formula & method & remark & desorption rate constant at 200 °C, log10(k/s⁻¹) & desorption rate constant at 300 °C, log10(k/s⁻¹) & desorption rate constant at 400 °C, log10(k/s⁻¹) \\
\hline
NHNH adsorbed on Mo(111) & detailed balance with unit sticking on RPBE//rev-vdW-DF2 & the same calculation in rev-vdW-DF2 missed its lab check on binding energies & -5.9 & -1.9 & 0.8 \\